With DFT (LDA), we obtain for Ga₄B₃As₇ (R3m) (remark: doubtful: it includes the strain energy of another functional's geometry) an enthalpy of formation of 0.0 eV per atom. With mBJ, we obtain for potassium cyanamide (C2/m) a computed VBM–CBM gap of 5.7 eV. Calculations on BeNaAs (P-6m2) with PET-MAD-S 1.6 (machine-learned potential) yield a bulk elastic modulus of 45 GPa. With DFT-r2SCAN, we obtain for SrMg2N2 (P-3m1) a computed direct gap E_g,dir of 2.421 eV. Calculations on AgPtW (P4/nmm) (biaxially strained by +1.2% in the (001) plane) with HSEsol yield a computed VBM–CBM gap of 0.0 eV. Calculations on Al₄Cu₂NiPt (Pmmm) with DFT-PBEsol yield a bulk elastic modulus of 158 GPa. Calculations on IrLiRb₂F₆ (Fm-3m) with DFT-r2SCAN yield a computed VBM–CBM gap of 2.8 eV. With DFT-PBEsol, we obtain for Ag3BiTe4 (C2/m) an enthalpy of formation of -0.1 eV per atom.